Simulation summary

Crystal	Symmetry	System	Theory	Remark	Strain energy Es [meV atom⁻¹]	Mean in-plane stress (negative in compression) [GPa]
InS	#12	+2% biaxial strain parallel to (010)	CHGNet 0.3.0+D3(BJ) (machine-learned potential)	doubtful: it relaxed to a cell whose proportions differ from the given one's by over 8%	0.810	-0.032